Simulation summary

## amorphous In-Ga-Zn oxide (In:Ga:Zn = 10:1:1), In atom (bonded to 6 O at 2.13 to 2.30 Å), defect-free, quenched sample 3
HSE06 on r2SCAN geometries results
remark: such values missed their lab check, which had only other elements; a learned potential made the glass
quadrupole coupling C_Q of ¹¹⁵In: 172 MHz

## amorphous oxide of In and Zn in the atomic ratio 2:1, O atom (bonded to 3 In and 1 Zn; to 2 In and 1 Zn without the defect; 2.47 Å from the defect) at interstitial H (charge -1; as a hydroxyl; nearest metals Zn at 2.6 Å, In at 2.7 Å, In at 2.8 Å, Zn at 2.9 Å and In at 3.1 Å)
DFT (r2SCAN) results
remark: not checked against measurements; a learned potential made the glass; it may ionize in a larger cell; metals trap two of the electrons, and in HSE06 such forms are almost never as stable as charge +1; without the cell's charged background, about 0.2 eV higher per unit of positive charge; with the core hole its sign may differ
initial-state O 1s binding-energy shift (relative to its element's mean in the defect-free film): -0.04 eV
initial-state O 1s binding-energy shift (relative to the same atom without the defect): -0.11 eV

## thermal (plasma-free) ALD of Ru on Ru(0001), Ru(Me-amd)2(CO)2 + HCOOH chemistry, doses: 10 Pa for 2 s then 100 Pa for 10 s, with 5 s purges, Me-amd: N,N'-dimethylacetamidinate
a mean-field microkinetic model on r2SCAN+rVV10//rev-vdW-DF2 (worse than guessing on published processes) results
remark: this model missed its lab check; the model has no sink for the precursor's carbon, so any that stays limits growth; self-limited growth, with solid C favoured
net Ru growth per cycle (300 °C): 1.1 atoms/nm²

## N vacancy with added O near the Si3N4/Si(001) interface, z = 0.1 Å into Si, with z = 0 at interface 1
HISS results
remark: one site in one model; one charge is only metastable; the same calculation in HSE06 missed its lab check
transition level above valence band of Si (0/-1): 1.58 eV

## TiSi2 (titanium disilicide) (Fddd, orthorhombic), self-supporting film (orientation (111), thickness 0.5 nm), 8-atomic-layer slab, Si termination on both sides, each truncated 0.28 Å above the underlying Si layer, current in the [10-1] direction at 300 K, axes chosen so that a < b < c
PBEsol on rescaled r2SCAN geometries results
remark: not checked against measurements; partly reconstructed from the ideal cut
ballistic conductance per width: 3.26 G₀/nm
ballistic conductance per cross-sectional area: 0.512 ×10¹⁵ S/m²
ratio to the bulk's ballistic conductance per area: 0.874
ratio to the bulk's conductivity (at the same constant relaxation time): 0.532

## AuGa2 (Fm-3m, cubic)
RPBE + Boltzmann transport with electron-phonon scattering results
remark: the same calculation in r2SCAN missed its lab check on Hall coefficients for a constant mean free path
ordinary weak-field Hall coefficient at 295 K (negative if electron-like): 0.761 ×10⁻¹⁰ m³/C
phonon-limited Hall mobility at 295 K: 6.5 cm²/(V s)

## coherent epitaxial Ta film on Ir(100), film thickness of 3 monolayers
r2SCAN+rVV10 results
work function: 5.03 eV
shortest distance from the first layer to substrate Ir: 2.82 Å
Bader charge per atom of the first layer: 0.58 e
magnitude of the top layer's Hirshfeld spin moment per atom: 0.00 μB
top layer's d-band centre relative to the Fermi level: 1.12 eV

## amorphous InGaZnO4 of low density (4.75 g/cm³), Zn atom (bonded to 4 O; 3.33 Å from the defect) at interstitial H (charge -1; as a hydroxyl; nearest metals Ga at 2.4 Å, Zn at 2.6 Å, In at 2.8 Å, Zn at 3.3 Å and Zn at 3.4 Å)
HSE06 on r2SCAN geometries results
remark: such values missed their lab check; a learned potential made the glass; metals trap two of the electrons, and in HSE06 such forms are almost never as stable as charge +1; includes a lasting rearrangement of the glass
quadrupole coupling C_Q of ⁶⁷Zn: 17.7 MHz

## MoO2Cl adsorbed on Mo(110) with an Si precoverage of 16.9 nm⁻², periodic surface cell of 1.12 square nanometres
optB88-vdW//rev-vdW-DF2 results
remark: the same calculation in rev-vdW-DF2 missed its lab check on clean surfaces; an adsorbed state may be short-lived
change in adsorption energy from the clean surface (positive if weaker): 1.67 eV

## H-adsorbed monolayer MoS2 at a coverage of 1.4 H nm⁻², reaction H(g) → H(surface), in-plane supercell area: 1.40 nm2
RPBE//r2SCAN+rVV10 results
remark: not checked against measurements
mean reaction energy (from zero up to this coverage): -0.70 eV

## hydrogenated amorphous silicon carbon nitride (SiCN:H) with 39 at.% H (model composition Si36N22C28H54), reaction Si-CH3 + HF → Si-F + CH4 of one molecule with one Si-CH3 bond, attack at the Si of one SiN2C2 unit, 1.87 Å bond taken as typical, leaving C attached to 3 H and 1 Si at 107°, 111° and 115° to this bond
PBE0-D3(BJ) on r2SCAN+rVV10 geometries results
remark: the glass is a bond-switching model
calculated gap of the cell at Γ (before the molecule comes): 5.41 eV
calculated gap of the cell at Γ (with the molecule beside it, before it reacts): 5.41 eV
calculated gap of the cell at Γ (at the transition state): 5.35 eV
calculated gap of the cell at Γ (in the product): 5.43 eV

## (101)-oriented α-cristobalite SiO2 with a single-silanol surface concentration of 4.9 × 10¹⁴ cm⁻², surface O atom (bonded to Si, and to Al of the adsorbate; 0.3 Å below the adsorbate-free surface's top heavy atom) beside the adsorbed product of the step O-AlMe(OiPr)* + O3 → O-Al(OiPr)(CH2-OOOH)* (earlier: AlMe2(OiPr) monomer binds at O-H and loses Me as CH4), surface concentration Γ = 0.61 nm⁻²
r2SCAN ΔSCF on r2SCAN+rVV10 geometries results
remark: its lab check passed, but had no case like this; the product may have lower forms
core-level O 1s binding energy (from the vacuum level of the adsorbate-free surface, calibrated to one measured line): 536.94 eV
core-level O 1s binding-energy shift (relative to the substrate's own line): -1.04 eV
initial-state part of the O 1s shift (relative to the substrate's own line): -0.93 eV
final-state (screening) part of the O 1s shift (relative to the substrate's own line): -0.11 eV